Calculated properties

Calculations on K₃B₂Ta₂NbO₁₂ [Amm2] with DFT-PBE (remark: doubtful) yield a direction-averaged hole mass m_h (harmonic mean) of 2.991 mₑ. With DFT (LDA), we obtain for ordered W₀.₂₅Mo₀.₇₅Se₁.₅Te₀.₅ [Pm] (remark: doubtful: it includes the strain energy of another functional's geometry) a heat of formation of -0.57 eV atom⁻¹. With DFT-PBE, we obtain for a (1 0 0)-oriented surface of CrB-type YSi (6.4 Å film) an avg. NN distance r_NN of 2.686 Å, a height difference between the highest and lowest nuclei in the film of 4.273 Å and a separation of the closest pair of atoms of 2.409 Å. With DFT (r2SCAN), we obtain for a (111)-oriented slab of Cr (about 7 Å thick, with Mn for the outermost Cr) (remark: doubtful) a calculated band gap E_g of 0.00 eV. Calculations on Ga₅N₂PSbAs [Cm] with DFT-PBE yield a mean As–neighbor distance (4 nearest neighbors) of 2.447 Å and a mean Sb–neighbor distance (4 nearest neighbors) of 2.638 Å. Calculations on GaScSb₂SeTe₅ [Pm] with DFT-PBE (remark: doubtful: the cell and its end members may not have kept one structure) yield a ΔH_mix relative to GaSb₃SeTe₅ (Pm) and GaSc₃SeTe₅ (Pm) of 6.144 meV/atom. Calculations on the (100) surface of La3Sc [Imm2] (5.4 Å film) with AM05 yield a DOS within ~0.2 eV of E_F of 1.750 states/eV per atom. Calculations on a (1 1 0)-oriented surface of FeCo₃ [Pmmm] (4.0 Å film) with DFT-PBEsol yield an avg. NN distance r_NN of 2.373 Å, a height difference between the highest and lowest nuclei in the film of 2.092 Å and a separation of the closest pair of atoms of 2.348 Å. Calculations on a (010) film of Si2N2O (about 8 Å thick) with DFT-PBE yield an electron affinity (EA) of 3.50 eV. Calculations on ZrMoTe₈ [P422] with DFT-PBEsol yield a volume of 28.8 Å³ per atom. Calculations on Ge₅C₃ [P-43m] with DFT (r2SCAN) yield a heat of formation of 0.58 eV atom⁻¹. With PET-OMat-S (machine-learned potential), we obtain for a neutral Ga-on-S antisite defect (Ga_S) in a sheet of GaS (36-atom cell, S-rich) an E_form of 4.69 eV. With DFT-PBEsol, we obtain for ScGaAl₂O₆ [R3] a bulk modulus K of 211 GPa. Calculations on the (100) surface of CaMnSi [P4/nmm] (9.7 Å film) with r2SCAN+rVV10 (remark: doubtful: it includes the strain energy of another functional's geometry) yield a surface energy per unit area of 1.37 J/m². With DFT-PBE, we obtain for a (1 1 0)-oriented surface of HfNiSn half-Heusler (4.3 Å film) an electron affinity (EA) of 3.81 eV. With DFT-PBE, we obtain for W on the Nb site (W_Nb) in NbMoN₂ [Pmm2] (1 in 8) a substitution energy of 2.04 eV. With DFT-PBEsol, we obtain for Fe₂Co₃MnNi₂ [Pmmm] a lattice constant a of 3.373 Å, a b-axis lattice constant of 3.564 Å, a cell length c of 7.212 Å, a crystallographic density D_x of 8.826 g/cm³, an avg. NN distance r_NN of 2.432 Å and a mean Mn–neighbor distance (12 nearest neighbors) of 2.515 Å. With r2SCAN+D3(BJ), we obtain for a nanosheet of NbWS₂Se₂ [Cm] (1 layer) (remark: doubtful) a work function Φ of 5.55 eV. Calculations on a (10-10)-oriented surface of AlCu [R-3m] (7.1 Å film) with AM05 (remark: doubtful: it includes the strain energy of another functional's geometry) yield a surface energy per unit area of 1.36 J/m². With DFT (r2SCAN), we obtain for N on the C site (N_C) (site 2 of 2) in 4H-SiC (2.78% N) a lattice constant a of 3.074 Å, a cell length c of 10.07 Å, an average of the 4 shortest interatomic distances from the doping site of 1.911 Å and a relative variation of the volume per atom of -0.279 %. Calculations on Sb₇AsS₁₂ [Pm] with DFT (LDA) yield an average electron effective mass of 0.43 mₑ. Calculations on the (110) surface of TiSi [Fm-3m] (10.7 Å film) with rev-vdW-DF2 yield a DOS within ~0.2 eV of E_F of 0.795 states/eV per atom. Calculations on Pd2Ni3 [C2/m] with PET-OMat-S (machine-learned potential) yield a G_VRH of 61.40 GPa, a VRH Young's modulus of 165.6 GPa, a Poisson's ratio (Voigt–Reuss–Hill average) of 0.348, a longitudinal wave velocity of the polycrystalline aggregate of 5.096 km/s, a transverse acoustic velocity v_T in polycrystalline form of 2.459 km/s and a θ_D from elastic constants of 352.5 K. Calculations on a (0 1 0)-oriented surface of Ga₃P₂As [Imm2] (11.8 Å film) with SCAN yield a VBM depth below vacuum of 5.38 eV.